Calculated properties

Q: What does PET-OMat-S (machine-learned potential) give for rhombohedral KGdTe2 in R-3m, No. 166 (uniaxial strain ∥ [0001]: +1.6%, transverse dimensions constant) (remark: without LO-TO splitting)?
A: The ω_max(Γ) is 143 cm^-1.

Task: estimate the PBEsol+D3(BJ)+SOC result for NiAs-type BaO (uniaxial strain ∥ [1-100]: -2.4%).
Answer: average volume per atom 19.1 A^3/atom

Q: What does HSE06 give for KNO3 in R3m?
A: The heat of formation is -1.00 eV atom⁻¹.
Experimentally, KNO3 (Pnma) has a formation enthalpy of -492.5 kJ/mol (298 K).

Task: estimate the revM06 result for orthorhombic Sr2MgSe3 in Immm, No. 71.
Answer: calculated energy band gap 4.58 eV